r²SCAN+rVV10 run on Mg2ZnP2 (space group P3m1) finished: theoretical density = 3.22 g/cm³, energy relative to competing phases = 12 meV atom⁻¹, cohesive energy Ec = 3.12 eV per atom
r2SCAN run on Pr₃Al₄Si₆ (space group P-3m1) finished: V/N = 21 Å³/atom
r²SCAN+rVV10 run on AgCuInGaTe4 (space group I-4) finished: V/N = 30 Å³/atom
HSE06 run on Ag₂Ga₂SeS₃ (space group C2) finished: calculated smallest direct band-gap energy Eg,dir = 2.03 eV, calculated band gap with SOC = 2.02 eV
r2SCAN run on Hf3Pd3Al2 (space group Cmcm) finished: E_form = -0.6 eV per atom
r²SCAN+rVV10 run on YPt₂Ge (space group Pnma), (301) facet finished: E_surf = 1.6 J/m2
r2SCAN run on MgPtIn (space group Pnma), (101) surface, slab: large finished: energy of chlorine adsorption with the regularized-restored SCAN (r²SCAN) functional = -1.82 eV, energy of adsorption of OH (r²SCAN meta-GGA) = -1.44 eV, r²SCAN adsorption energy difference ΔE_Cl − ΔE_OH = -0.38 eV
r2SCAN run on TiV (space group P21/m) finished: maximum atomic magnetic moment μ_max = 1.95 μB, magnetization = 0.00 T, abs((N_↑ − N_↓)/(N_↑ + N_↓)) at EF = 0.00 %
HSE06 run on CaGa₂Se₄ (space group Fddd) finished: E_form = -1.1 eV per atom
HSE06 run on CdZnSe₂ (space group P-4m2), neutral vacant Se site finished: ΔM_tot per vacancy = 0.00 μB
r2SCAN run on Ba₃Ta₂O₇ (space group I4/mmm), neutral vacant O site finished: ΔM_tot per vacancy = 0.00 μB
r2SCAN run on orthorhombic Ba₂SiO₄ finished: theoretical density = 5.44 g/cm³, energy relative to competing phases = -76 meV atom⁻¹, cohesive energy Ec = 6.12 eV per atom; vs experimental value: density 5.48 g/cm³ (Eu2+-activated phosphor)
r2SCAN run on GeSb₄Se₄ (space group P-3m1) finished: net spin moment = 0.0 μ_B/atom
r2SCAN run on Mg₁₈Zn₈MnO₂₇ (space group R-3m), (01-12) facet finished: ionisation energy = 3.4 eV
r2SCAN run on Ni₆InTe₂ (space group I-4m2) finished: V/N = 16 Å³/atom
RPBE run on Sc₄TiCo₅ (space group P4/mmm), (110) facet (remark: on (110), next to Co and Sc) finished: RPBE dissociative adsorption energy of CH₄ (adjacent fragments) = -0.45 eV